Simulation summary

Ca3AsN (space group Pnma), C on N's site by r2SCAN+rVV10, against HSE06's band edges -> depth of the deepest CTL from the closest band edge 0.79 eV, donor ionisation energy (EC − ED) 1.41 eV, acceptor transition level relative to the valence band maximum 0.89 eV, classical capture barrier height in the configuration coordinate diagram 0.20 eV, acceptor PL peak energy 0.53 eV
A15 Ta₃Sn(321) by r2SCAN meta-GGA -> surface energy γ 2.2 J/m^2
Pr2NbSbO8 (space group I-4m2) by r2SCAN meta-GGA -> shear elastic modulus 40 GPa, Young modulus 107 GPa
zinc-blende GeSi by a search for surface states (r2SCAN) (remark: may differ on a face or cut of like energy) -> calculated extent of unoccupied surface states into the band gap 0.64 eV, calculated in-gap extent of occupied surface states above the bulk VBM 0.00 eV, calculated total in-gap energy width of surface states 0.64 eV
Zn₃BeTe₄ (space group I4̄2m) by HSE06 hybrid DFT -> calculated Eg (direct) 2.82 eV
CuMg₂GaSe₄ (space group I4̄) by r2SCAN meta-GGA -> shear elastic modulus 23 GPa, Young modulus 60 GPa
Sc₂SnSb (space group Cmcm) by r2SCAN meta-GGA -> E_form -0.9 eV/atom
Pd₄GaSi (space group Pmc2₁) by r2SCAN meta-GGA -> bulk modulus 165 GPa
Sc2N (space group R-3m), (10-14) surface by r2SCAN meta-GGA -> surface energy γ 1.3 J/m^2
CdIn2SnN4 (space group I-42m), (110) surface by r2SCAN meta-GGA -> surface energy γ 1.5 J/m^2
Ni₁₃In₉ (space group C2/m) by DFT (PBEsol) -> ρ 9.49 g/cm³, E_hull (compound itself excluded from the hull) 25 meV atom⁻¹, D(EF) 0.54 per eV per atom
Hf₃InN (space group Cmcm) by r2SCAN+rVV10 -> ρ 12.60 g/cm³, E_hull (compound itself excluded from the hull) -34 meV atom⁻¹, atomisation energy per atom 6.51 eV/atom, D(EF) 0.41 per eV per atom